* Zr₂Ni₇ [C2/m, #12]: DFT-r2SCAN bulk modulus K 197 GPa
* Ca₃FeO₆ [R3̄, #148]: DFT-r2SCAN bulk modulus K 112 GPa